DFT results

| Crystal | Symmetry | Method | Remark | Formation energy [eV per atom] |
|---|---|---|---|---|
| In₂Al₂As₃Sb | Fmm2 | PBEsol+D3 | doubtful: it includes the strain energy of another functional's geometry | -0.2 |
| VAg₈ | I4/mmm | r2SCAN | - | 0.1 |